{"compound": "Cs3Rb3O2Br2", "space_group": "Fmmm", "method": "PBE0@PBE", "calculated band-gap energy [eV]": 2.4}
{"compound": "TaVMoO8", "space_group": "Cm", "system": "+2% uniaxial deformation along [001], cell otherwise fixed", "method": "HSE06", "calculated band-gap energy [eV]": 2.3}
{"compound": "SbB5P6", "space_group": "P-62m", "system": "at 2 GPa", "method": "r2SCAN+D3(BJ)", "calculated band-gap energy [eV]": 0.0}
{"compound": "Cd2Mg2S3Te", "space_group": "P3m1", "method": "HSE06", "calculated band-gap energy [eV]": 1.3}